Calculated properties

| compound | case | theory | remark | bond-averaged Br-Ga ICOHP for added Br atoms with Ga coordination number 1 [eV] | ⟨ICOBI⟩(Br–Ga), added Br, CN_Ga = 1 |
|---|---|---|---|---|---|
| initially bare GaAs(110), after adsorbing 2.2 HBr per nm² | 1.35 nm² cell | r2SCAN+rVV10 | from a provisional projection | -5.99 | 0.90 |